DFT results

| Compound | Space group | Functional | Shear modulus [GPa] | Modulus of elasticity in tension [GPa] | Poisson's ratio | ρ [g cm⁻³] | Bulk modulus B [GPa] | Universal elastic anisotropy index |
|---|---|---|---|---|---|---|---|---|
| Pt9GaSn2 | P4/mmm | r2SCAN meta-GGA | 71.4 | 194 | 0.36 | 18 | 228 | 0.13 |
| orthorhombic Cu3Ba2O5 | Cmmm | r2SCAN meta-GGA | 50.1 | 130 | 0.29 | 6.06 | 98.3 | 1.4 |
| Sc4Cu2ZnGa | R-3m | r2SCAN meta-GGA | 44.1 | 114 | 0.29 | 5.15 | 89.8 | 1.2 |
| tetragonal Al2CTe | I-42d | r2SCAN meta-GGA | 59.5 | 148 | 0.24 | 4.31 | 96.0 | 0.82 |
| orthorhombic Pd2Y3Si3 | Cmcm | r2SCAN meta-GGA | 61.9 | 155 | 0.25 | 5.96 | 102 | 0.12 |
| tetragonal Zn4PdSc5 | P4/mmm | r2SCAN meta-GGA | 48.6 | 123 | 0.27 | 5.36 | 88.4 | 0.81 |
| Mn2GaCrO6 | P1 | r2SCAN+U | 76.3 | 204 | 0.33 | 5.45 | 202 | 0.64 |
| tetragonal Ag2YSr2 | P4/mbm | r2SCAN meta-GGA | 14.5 | 38.2 | 0.32 | 5.07 | 35.4 | 0.46 |
| tetragonal Sr2Ba2P2O | I4/mmm | r2SCAN+rVV10 | 32.2 | 80.0 | 0.24 | 4.45 | 51.8 | 0.39 |
| hexagonal CuPtNb | P-6m2 | r2SCAN meta-GGA | 75.8 | 204 | 0.35 | 13.1 | 224 | 1.1 |
| orthorhombic Al6Ni6Ti | Immm | r2SCAN meta-GGA | 92.7 | 234 | 0.26 | 5.65 | 161 | 0.35 |
| orthorhombic Nb3N | Pnma | r2SCAN meta-GGA | 99.0 | 256 | 0.29 | 8.04 | 207 | 1.4 |